formula	symmetry	case	theory	remark	result
gaseous NMe3	-	name: trimethylamine	binary-encounter-Bethe (BEB) theory on G0W0 levels//ωB97X-D3(BJ)	not checked against measurements	total electron-impact ionization cross section at 10 eV 0.199 Å²; total electron-impact ionization cross section at 12 eV 0.502 Å²; total electron-impact ionization cross section at 15 eV 1.40 Å²; total electron-impact ionization cross section at 20 eV 3.92 Å²; total electron-impact ionization cross section at 30 eV 7.79 Å²; total electron-impact ionization cross section at 50 eV 11.0 Å²
bixbyite diindium trioxide	-	zinc–nitrogen defect pair (Zn_In–N_O), charge +1, spin 1/2, on the In site with 6 O at a mean 2.19 Å, about C1 symmetry, nucleus: O with 4 In at 2.14 to 2.24 Å, 2.73 Å from the atom with the most spin	r2SCAN on HSE06 geometries	in a test radical the isotropic part was over 25% off the all-electron value	isotropic ¹⁷O hyperfine coupling a -16.9 MHz; axial ¹⁷O hyperfine coupling b (A∥ = a + 2b) -6.50 MHz
the gas-phase dissociative ionization e⁻ + InF3(NCMe) → InF2(NCMe)⁺ + F + 2 e⁻	-	NCMe: acetonitrile	CCSD(T)//ωB97X-D3(BJ)	not checked against measurements	thermochemical threshold energy at 0 K 12.02 eV
MoO2I* → MoOI* + O* on Mo(111)	-	-	rev-vdW-DF2	-	Mo-O distance in the transition state (breaking bond) 3.48 Å; magnitude of the transition state's imaginary frequency (rigid slab) 46 cm-1; net Bader charge on the adsorbate in the transition state -1.89 e; zero-point correction to the forward barrier -0.02 eV
an As vacancy near the interface of Al2O3 on Ga-terminated GaAs(001)	-	4.7 Å into the GaAs from interface 1, the upper cation-terminated (001) face of GaAs against Al2O3, at a site bonded to 4 Ga	HSE06 hybrid DFT	one site in one model; one charge is only metastable; this method missed its lab check	transition level above valence band of GaAs (+2/+1) -0.27 eV; transition level below conduction band of GaAs (+2/+1) 1.52 eV; transition level above valence band of amorphous Al2O3 (+2/+1) 2.47 eV; transition level below conduction band of amorphous Al2O3 (+2/+1) 2.96 eV
WO(CH3O)2Cl2 + CH3OH → WO(CH3O)3Cl + HCl protolysis transition state in the gas phase	-	reaction path with spin multiplicity 1	ωB97X-D3(BJ)	-	W-Cl distance (breaking bond) 3.00 Å; W-Cl Mayer bond order (breaking bond) 0.31; H-O distance (breaking bond) 1.36 Å; H-O Mayer bond order (breaking bond) 0.26; W-O distance (forming bond) 2.00 Å; W-O Mayer bond order (forming bond) 0.73
dipalladium silicide	P-62m	vacancy-mediated scandium diffusion, replacing palladium, with a palladium-site vacancy as its partner	optB86b-vdW on r2SCAN geometries	not checked against measurements; activation energies built on it missed their lab check	migration barrier (within the (001) plane) 1.29 eV; upper bound on the migration barrier (in all three dimensions) 1.93 eV; top of the highest hop in which the guest moves (above the lowest guest-vacancy pair) 1.16 eV
cyclo[CH2CH2CH2CH2CH2]* on Ir(100)	-	-	detailed balance with unit sticking on rev-vdW-DF2	this method missed its lab check on binding energies	log10 of the desorption rate constant in s⁻¹ (200 °C) 8.7; log10 of the desorption rate constant in s⁻¹ (300 °C) 10.0; log10 of the desorption rate constant in s⁻¹ (400 °C) 10.9
aqueous conversion of [Y(C2H4NO2)2(H2O)4]⁺ (dodecahedral, singlet, ligand bound by 2 amine N and 2 carboxyl O) to [Y(C2H4NO2)2(H2O)5]⁺ (capped square antiprismatic, singlet, ligand bound by 2 amine N and 2 carboxyl O)	-	balanced by liquid water; ligand, in any protonation state: glycinate	ωB97M-V/SMD//B3LYP-D4 with no outer waters	not checked against measurements	standard Gibbs energy change at 25 °C 18.5 kJ/mol
bare Re(0001)	-	ordered monolayer of the thiol C18H38S (R-SH → RS* + ½ H2, R = octadecyl), 3.81 molecules per nm², 1 per cell	optB88-vdW on rev-vdW-DF2 geometries	not checked against measurements; noisy by about 0.05 eV	work function of the uncoated surface 5.26 eV
a-InZnO (In:Zn = 1:2)	-	O atom (of a hydroxyl; neighbours Zn at 2.07 Å (which has 5 O), Zn at 2.13 Å (4 O), In at 2.36 Å (6 O); H at 0.968 Å; 0.97 Å from the defect) at interstitial H (charge +1; as a hydroxyl; nearest metals Zn at 2.5 Å, Zn at 2.5 Å, Zn at 2.7 Å, Zn at 2.7 Å and In at 2.8 Å), broadened by 1 eV, energy scale aligned to the experimental peak of ZnO	r2SCAN with a full core hole	not checked against measurements; a learned potential made the glass	peak cross-section of the O K-edge absorption (1st of 4 peaks) 0.96 Mb; peak cross-section of the O K-edge absorption (2nd of 4 peaks) 1.03 Mb; peak cross-section of the O K-edge absorption (3rd of 4 peaks) 0.81 Mb; peak cross-section of the O K-edge absorption (4th of 4 peaks) 0.42 Mb
aqueous [Cu(C6H15NO3)(H2O)]²⁺ + e⁻ = [Cu(C6H15NO3)(H2O)]⁺	-	ligand, in any protonation state: triethanolamine	LC-ωPBE-D3(BJ)/SMD//B3LYP-D4 with no outer waters and a literature proton hydration energy	the same calculation in ωB97M-V/SMD missed its lab check; the method's mean absolute error on like measurements is 0.44 V; a structure keeps a stray imaginary mode	standard reduction potential vs SHE 0.28 V